Computed values

According to HSE06, Y4Te3SeS3 [C2] (remark: doubtful: it includes the strain energy of another functional's geometry) has an E$_{mix}$ (ref. Y$_4$Te$_3$S$_4$ and Y$_4$Te$_3$Se$_4$, both C2/m) of 3.472 meV per atom.